With RPBE on rescaled rev-vdW-DF2 geometries, we obtain for an adsorbed atomic O layer on the Ru(0001) face (10.5 O atoms/nm²) (remark: the same calculation in rev-vdW-DF2 missed its lab check on pure metals) a mean adsorption energy per O atom (O taken from gaseous H2O minus H2, negative if exothermic) of 0.22 eV. Calculations on an O-atom adlayer on NiSi(010) (Ni/Si-terminated) (axes b < a < c, 10.4 O atoms/nm²) with RPBE on rescaled rev-vdW-DF2 geometries (remark: the same calculation in rev-vdW-DF2 missed its lab check on pure metals) yield a mean adsorption energy per O atom (O taken from gaseous H2O minus H2, negative if exothermic) of -0.82 eV. Calculations on an adsorbed atomic O layer on the Pd(111) face (5.0 O atoms/nm²) with r2SCAN+rVV10 on rescaled rev-vdW-DF2 geometries (remark: the same calculation in rev-vdW-DF2 missed its lab check on pure metals) yield a mean adsorption energy per O atom (O taken from gaseous H2O minus H2, negative if exothermic) of 1.00 eV. Calculations on atomic O adsorbed as a layer on the Al-terminated (100) face of NiAl (10.6 O atoms/nm²) with RPBE on rescaled rev-vdW-DF2 geometries (remark: the same calculation in rev-vdW-DF2 missed its lab check on pure metals; the clean slab may be magnetic; the layer reconstructs the surface, and other reconstructions may be lower; metastable, as a structure with a displaced host atom lies lower) yield a mean adsorption energy per O atom (O taken from gaseous H2O minus H2, negative if exothermic) of -1.57 eV.